Computed values

HSE06 hybrid DFT predicts that pyroxene-type BiGaO₃ has a calculated bandgap of 3.1 eV.